| Compound | Case | Functional | Remark | Result |
|---|---|---|---|---|
| (0001) face of ruthenium with one aluminum atom incorporated substitutionally in its first atomic layer | - | rev-vdW-DF2 | - | height of Al above the clean surface's top atoms 0.17 Å; displacement of Al from the lattice site 0.17 Å; distance from Al to the nearest Ru 2.74 Å; Bader charge of Al 1.26 e; largest displacement of a host atom 0.05 Å |
| Al-substituted ScSi(010) (Sc-terminated, one Sc → Al, site depth 4.8 Å) | axes c < a < b | rev-vdW-DF2 | run without spin, though it may be magnetic | height of Al above the clean surface's top atoms -4.73 Å; displacement of Al from the lattice site 0.09 Å; distance from Al to the nearest Si 2.65 Å; Bader charge of Al 1.15 e; largest displacement of a host atom 0.06 Å |
| Al in place of one Rh atom 0.2 Å below the Al/Rh-terminated RhAl(110) surface | - | rev-vdW-DF2 | - | height of Al above the clean surface's top atoms 0.16 Å; displacement of Al from the lattice site 0.35 Å; distance from Al to the nearest Al 2.73 Å; distance from Al to the nearest Rh 2.73 Å; Bader charge of Al 0.62 e; largest displacement of a host atom 0.28 Å |
| Al in place of one Ti atom 0.2 Å below the TiN(100) surface | - | rev-vdW-DF2 | - | height of Al above the clean surface's top atoms -0.13 Å; displacement of Al from the lattice site 0.04 Å; distance from Al to the nearest N 1.98 Å; Bader charge of Al 2.35 e; largest displacement of a host atom 0.06 Å |
| one substitutional aluminum atom on the molybdenum sublattice 1.2 Å below the hexagonal MoSi₂(101̄1) surface terminated by silicon | Al does not stay on-site when relaxed | rev-vdW-DF2 | - | height of Al above the clean surface's top atoms -0.41 Å; displacement of Al from the lattice site 0.98 Å; distance from Al to the nearest Si 2.59 Å; distance from Al to the nearest Mo 2.87 Å; Bader charge of Al 1.25 e; largest displacement of a host atom 0.35 Å |
| Al_Mo in Mo₃Si(110) (Si-terminated, site depth 4.1 Å) | - | rev-vdW-DF2 | - | height of Al above the clean surface's top atoms -4.08 Å; displacement of Al from the lattice site 0.02 Å; distance from Al to the nearest Mo 2.46 Å; distance from Al to the nearest Si 2.70 Å; Bader charge of Al 1.63 e; largest displacement of a host atom 0.04 Å |
| single Al-for-Si substitution 1.6 Å under the mixed Ni–Si termination of NiSi(010) | indexed with b < a < c | rev-vdW-DF2 | - | height of Al above the clean surface's top atoms -1.63 Å; displacement of Al from the lattice site 0.10 Å; distance from Al to the nearest Ni 2.34 Å; distance from Al to the nearest Si 2.64 Å; Bader charge of Al 1.81 e; largest displacement of a host atom 0.17 Å |
| (110) face of tungsten with one aluminum atom incorporated substitutionally in its first atomic layer | - | rev-vdW-DF2 | - | height of Al above the clean surface's top atoms 0.22 Å; displacement of Al from the lattice site 0.22 Å; distance from Al to the nearest W 2.80 Å; Bader charge of Al 0.77 e; largest displacement of a host atom 0.05 Å |
| one Al atom filling a monovacancy 1.4 Å beneath the Mo(100) surface | - | rev-vdW-DF2 | - | height of Al above the clean surface's top atoms -1.31 Å; displacement of Al from the lattice site 0.13 Å; distance from Al to the nearest Mo 2.83 Å; Bader charge of Al 0.65 e; largest displacement of a host atom 0.52 Å |
| single Al-for-Si substitution 4.4 Å under the mixed Co–Si termination of CoSi(100) | - | rev-vdW-DF2 | - | height of Al above the clean surface's top atoms -4.38 Å; displacement of Al from the lattice site 0.02 Å; distance from Al to the nearest Co 2.37 Å; distance from Al to the nearest Si 2.71 Å; Bader charge of Al 1.99 e; largest displacement of a host atom 0.08 Å |
| one Al atom filling a monovacancy 5.4 Å beneath the Cu(100) surface | - | rev-vdW-DF2 | - | height of Al above the clean surface's top atoms -5.33 Å; displacement of Al from the lattice site 0.03 Å; distance from Al to the nearest Cu 2.56 Å; Bader charge of Al 1.53 e; largest displacement of a host atom 0.08 Å |
| one aluminum atom incorporated at the ruthenium lattice site 4.2 Å below the ruthenium/silicon-terminated (110) surface of RuSi with the CsCl-type structure | - | rev-vdW-DF2 | - | height of Al above the clean surface's top atoms -4.16 Å; displacement of Al from the lattice site 0.08 Å; distance from Al to the nearest Si 2.60 Å; distance from Al to the nearest Ru 2.74 Å; Bader charge of Al 1.88 e; largest displacement of a host atom 0.13 Å |
| Al in place of one Rh atom in the top plane of the stepped Rh(211) surface | - | rev-vdW-DF2 | - | height of Al above the clean surface's top atoms -0.03 Å; displacement of Al from the lattice site 0.04 Å; distance from Al to the nearest Rh 2.58 Å; Bader charge of Al 1.43 e; largest displacement of a host atom 0.03 Å |
| Al substituting for one Si atom in the outermost atomic layer of Si-terminated NiSi₂(111) | - | rev-vdW-DF2 | - | height of Al above the clean surface's top atoms 0.11 Å; displacement of Al from the lattice site 0.11 Å; distance from Al to the nearest Ni 2.40 Å; distance from Al to the nearest Si 2.70 Å; Bader charge of Al 1.39 e; largest displacement of a host atom 0.04 Å |
| Al substituting for one Si atom at a depth of 2.8 Å in Si/Ti-terminated C54-TiSi₂(131) | crystal axes a, b, c in order of increasing length | rev-vdW-DF2 | - | height of Al above the clean surface's top atoms -2.84 Å; displacement of Al from the lattice site 0.04 Å; distance from Al to the nearest Si 2.54 Å; distance from Al to the nearest Ti 2.61 Å; Bader charge of Al 0.89 e; largest displacement of a host atom 0.09 Å |
| Al-substituted NbSi₂(101̄2) (Si-terminated, one Si → Al, site depth 1.9 Å) | - | rev-vdW-DF2 | - | height of Al above the clean surface's top atoms -1.96 Å; displacement of Al from the lattice site 0.07 Å; distance from Al to the nearest Si 2.53 Å; distance from Al to the nearest Nb 2.64 Å; Bader charge of Al 1.20 e; largest displacement of a host atom 0.09 Å |